crystal	space group	case	functional	remark	result
3C-SiC (F-43m) with Be on 1.56% of the Si sites (7.6×10²⁰ cm⁻³)	-	periodic array of neutral dopants, at the undoped r2SCAN lattice, site symmetry 3m, no spin-orbit coupling	LAK on r²SCAN geometries	not checked against measurements; another form is close in energy, and other methods may prefer it	shift of the valence band edge on doping (aligned at the host's cores) 0.088 eV; spectral weight kept by the valence band edge 79 %; share of the valence band edge on Be 2.8 %; spin splitting of the valence band edge (minority minus majority) -0.034 eV; shift of the conduction band edge on doping (aligned at the host's cores) 0.070 eV; spectral weight kept by the conduction band edge 99 %
hexagonal La2O3	No. 164	nitrogen–germanium defect pair (N_O–Ge_La), charge +1, spin 1/2, on the O site with 4 La at a mean 2.39 Å, about C1 symmetry, nucleus: La with 7 O at 2.40 to 2.75 Å, 4.98 Å from the atom with the most spin	HSE06 hybrid DFT	this charge is never the stable one	net spin on the atom (in its Voronoi cell) 0.004 electrons; net s spin on the atom (in its PAW sphere) 0.001 electrons; net p spin on the atom (in its PAW sphere) 0.002 electrons; net d spin on the atom (in its PAW sphere) 0.001 electrons; net f spin on the atom (in its PAW sphere) 0.001 electrons
second intermediate in the aqueous cleavage of the Hf-O bond of HfF3-OSi(OH)3 (a cluster model of a silicate of Hf) by HF	-	3 further explicit waters, etchant at 1 mol/L, a path on which the metal first binds the new group; at this point: with the bond whole and a new group other than water on the metal	B3LYP-D4/C-PCM	-	Hf-O distance (bond to the leaving group) 2.281 Å
m-ZrO2	-	silver atom occupying a zirconium lattice site (Ag_Zr), charge -2, spin 1/2, about C1 symmetry, nucleus: Zr with 7 O at 1.99 to 2.28 Å, 3.71 Å from the atom with the most spin	r²SCAN on HSE06 geometries	not checked against measurements	quadrupole coupling eQVzz/h of ⁹¹Zr -24.1 MHz